crystal	symmetry	system	functional	remark	result	experiment
FrNa$_{2}$TaO$_{4}$	#121	-	PET-MAD-S 1.6 (machine-learned potential)	-	lowest optical phonon at the zone centre (negative if imaginary) 50.03 cm⁻¹	-
MgS	F-43m	-	HSE	-	calculated band gap 4.56 eV	-
chalcopyrite-type CuPN$_{2}$	-	(110) in-plane biaxial strain of -2.4%, no out-of-plane cell relaxation	PET-OMat-S+D3(BJ) (machine-learned potential)	-	energy relative to the unstrained cell 18.65 meV/atom; mean in-plane stress, positive in tension -13.80 GPa	-
AlB2P2Sb	P3m1	-	GGA-PBEsol	without LO-TO splitting	highest zone-center phonon frequency 709 cm⁻¹	-
Zr$_{4}$PdAu	#97	-	HSE	without LO-TO splitting	highest zone-center phonon frequency 222 cm⁻¹	-
YSi$_{2}$Ge$_{2}$	#164	-	DFT-LDA	-	calculated band gap 0.00 eV	-
HfNb$_{5}$	#65	-	HSE	-	lowest optical phonon at the zone centre (negative if imaginary) 78.59 cm⁻¹	-
MoCu$_{3}$	#47	-	SG4	doubtful	density of states within about 0.2 eV of the Fermi level 0.629 states/eV per atom	-
AgZnAsO$_{4}$	#82	-	PBEsol+U	-	calculated band gap 1.02 eV	-
Hf3CN2	I4/mmm	-	GGA-PBEsol	-	elastic constant C33 558.6 GPa; elastic constant C44 163.3 GPa; Drude plasma energy (mean over directions) 6.809 eV; Drude plasma energy (in the basal plane) 7.521 eV; Drude plasma energy (along c) 5.098 eV; resistivity times mean free path, ρλ (mean over directions) 10.14 10⁻¹⁶ Ω m²	-
Cd$_{2}$Zn$_{3}$S$_{3}$Se$_{2}$	#160	-	PET-MAD-S 1.6 (machine-learned potential)	-	formation energy -0.84 eV per atom	-
NaCa$_{2}$InBr$_{6}$	#146	-	GGA-PBEsol	-	formation energy -1.77 eV per atom	-
Zr2Nb5	R-3m	-	SevenNet-l3i5 (machine-learned potential)	doubtful: it relaxed to a cell whose proportions differ from the given one's by over 8%	formation energy 0.07 eV per atom	-
Ni3Ag	Pm-3m	-	rVV10	without LO-TO splitting	highest zone-center phonon frequency 251 cm⁻¹	-
SiGe	#187	under +2.4% shear between [0001] and [11$\bar{2}$0]	GFN1-xTB (tight binding)	-	lowest optical phonon at the zone centre (negative if imaginary) 49.73 cm⁻¹	-
BaGa$_{2}$	#141	-	PET-MAD-S 1.6 (machine-learned potential)	doubtful: the cell is unstable against strain in DFT	elastic constant C44 26.17 GPa; Poisson's ratio (Hill average) 0.281	-
molybdenum disulfide	#166	at the lattice parameters of HfS$_{2}$	rVV10	doubtful	density of states within about 0.2 eV of the Fermi level 0.956 states/eV per atom; largest spin moment on one atom 1.603 μB	-
Nb7Au	P4/mmm	-	GFN1-xTB (tight binding)	-	elastic constant C44 63.14 GPa; Poisson's ratio (Hill average) 0.348; longitudinal speed of sound in a polycrystal 4.129 km/s; transverse speed of sound in a polycrystal 1.994 km/s; elastic Debye temperature 255.2 K	-
PtCu$_{2}$Al$_{2}$	#156	-	PET-MAD-S 1.6 (machine-learned potential)	-	shear modulus (Hill average) 52.25 GPa; Young's modulus (Hill average) 138.0 GPa; elastic constant C11 198.0 GPa; elastic constant C12 101.9 GPa; elastic constant C13 68.65 GPa; elastic constant C33 284.9 GPa	-
AuBiF4	I41/amd	-	GGA-PBEsol	without LO-TO splitting	highest zone-center phonon frequency 397 cm⁻¹	-
ZnAlB4	Immm	-	GGA-PBEsol	-	volume 8.7 Å³ per atom	-
BaAuZn$_{2}$	#166	-	HISS+SOC	-	calculated band gap 0.00 eV	-
Zr3Cu2	I4/mmm	-	HSE	-	formation energy -0.07 eV per atom	-
LiAuH2	R-3m	-	r²SCAN	-	hole mass (harmonic mean over directions) 0.138 m_e	-
lead chloride	#11	(100) in-plane biaxial strain of +1.5%, no out-of-plane cell relaxation	r²SCAN	-	energy relative to the unstrained cell 2.225 meV/atom; mean in-plane stress, positive in tension 0.766 GPa	-
cadmium indium sulfide	#82	-	DFT-LDA	-	mean electron effective mass 0.16 electron masses	CdIn2S4 (Fd-3m): electron mass 0.18 m_e
NaBiSSe	#160	-	evGW@r²SCAN	-	calculated smallest direct gap 2.360 eV	-
WHf$_{3}$S$_{8}$	#187	-	r²SCAN+rVV10	-	volume 21.1 Å³ per atom	-
AlIn$_{3}$P$_{3}$As	#6	-	PET-OMAD-S (machine-learned potential)	-	elastic Debye temperature 296.2 K	-
Y2AuPd	Fm-3m	-	GGA-PBEsol	-	elastic Debye temperature 223.4 K	-
KLiCdS$_{2}$	#13	-	r²SCAN	doubtful	hole mass (harmonic mean over directions) 0.922 m_e	-
CsBC	#187	-	r²SCAN	-	volume 15.2 Å³ per atom	-